Task: estimate the transition-state theory with Eckart tunneling on r2SCAN-D4//ωB97X-D3(BJ) result for the gas-phase formation of Ti(CH₃O)₃F and HF from Ti(CH₃O)₂F₂ and CH₃OH by protonolysis (remark: the same calculation in ωB97M-V missed its lab check on rates).
Answer: log₁₀[k∞(100 °C)/(cm³ molec⁻¹ s⁻¹)] -16.8, log₁₀[k∞(200 °C)/(cm³ molec⁻¹ s⁻¹)] -16.2, log₁₀[k∞(300 °C)/(cm³ molec⁻¹ s⁻¹)] -15.9 and log₁₀[k∞(400 °C)/(cm³ molec⁻¹ s⁻¹)] -15.7

Task: estimate the PBEsol ΔSCF on r2SCAN geometries result for the scandium-zinc pair (Sc_Ga–Zn_Ga) in wurtzite gallium nitride (charge -1, atom: Sc with 4 N at 2.03 to 2.07 Å, part of the defect) (remark: such values missed their lab check, which had only other elements).
Answer: Sc 2p BE shift referenced to the scandium-on-gallium defect with charge 0 -0.53 eV

Task: estimate the HSE06 on r2SCAN+rVV10 geometries result for Ca and Ti co-doped wurtzite AlN (16.7% and 16.7% of cation sites, respectively) ((0001) film, biaxial strain ε = -2%, one Al₃₂Ca₈Ti₈N₄₈ quasirandom cell, lowest-lying unconstrained +P to −P path found, 48 f.u.) (remark: not checked against measurements).
Answer: energy barrier for polarization reversal 58.1 meV per formula unit

Task: estimate the rev-vdW-DF2 result for the reaction Ir(acac)3* → Ir(acac)2* + acac* on Ir(111) precovered with 3.1 C2H5 per nm² (1.61 nm² cell, acac: acetylacetonate) (remark: this method missed its lab check on clean surfaces' barriers; any barrier to entering the layer is left out; DFT didn't follow the whole path).
Answer: Ea,app (from the gas-phase reactant) 0.21 eV

Task: estimate the r2SCAN on HSE06 geometries result for the chlorine-niobium pair (Cl_O–Nb_Zr) in baddeleyite (zirconia) (charge -1, spin 1/2, on the O site with 3 Zr at a mean 2.09 Å, about C1 symmetry, nucleus: Zr with 6 O at 2.03 to 2.26 Å and 1 Cl at 2.61 Å, 3.62 Å from the atom with the most spin) (remark: not checked against measurements; the sign means little, as η is near 1).
Answer: CQ(⁹¹Zr) -36.0 MHz

Task: estimate the LAK on r2SCAN geometries result for a Ga atom (bonded to 4 O; 3.43 Å from the defect) (the lower in coupling of 2 such) at an O vacancy with one H 2.4 Å away (charge -1; as H on metal; the missing O was bonded to 4 Ga; the metals nearest to the vacant site are Ga at 1.2 Å, Ga at 1.5 Å, Ga at 3.2 Å, Ga at 3.4 Å and Ga at 3.4 Å) in amorphous Ga2O3 (remark: such values missed their lab check; a learned potential made the glass; metals trap two of the electrons).
Answer: ⁷¹Ga NMR quadrupolar coupling parameter C_Q -25.6 MHz

Task: estimate the HSE06 on r2SCAN+rVV10 geometries result for the antiparallel AbC BaaB stacking of a GaSe-prototype InS layer on a ZrSe₂ layer (sites labeled bottom to top, uppercase for anions and lowercase for cations, strained to the same lattice parameter) (remark: not checked against measurements).
Answer: vacuum-aligned VBM at Γ (upper-side vacuum) -6.326 eV, layer 1 character of the valence-band maximum (bottom layer = 1) 100 %, layer 2 character of the valence-band maximum (bottom layer = 1) 0.00 %, conduction band edge at M with respect to the vacuum level above the slab -5.028 eV, projected weight of the lowest-energy conduction band state on layer 1 from the bottom 99 % and projected weight of the lowest-energy conduction band state on layer 2 from the bottom 1 %

Task: estimate the DFT (PBEsol) result for randomly placed Ti atoms on Si sites in orthorhombic titanium monosilicide (Pnma) (12% Si-site defects, equivalent to 6.2 in every 100 lattice sites, spins initialized ferromagnetically) (remark: relaxed without spin).
Answer: density ρ 4.38 g/cm^3 and volume change relative to the perfect crystal with the same number of lattice sites (uncertainty at least 0.5 percentage points) 2.4 %